DFT results

Ba$_{5}$SrZrO$_{8}$ (Immm, No. 71) / HSE / volume 20.1 Å³ per atom
InSbSe$_{2}$ (R-3m, No. 166) / MACE-MPA-0 (machine-learned potential) / volume 28.5 Å³ per atom